compound, space group, system, method, calculated widest band gap in the vicinity of the Fermi level [eV], calculated E_LUMO − E_HOMO [eV]
Cs2Ni3S4, Fmmm, -, RS-DDH, 2.550, 2.550
SnGe2Se2Te, P3m1, "Bi substituting for Ge (site 3 of 4), 6.25% Bi", DFT-HSE06, 0.370, 0.000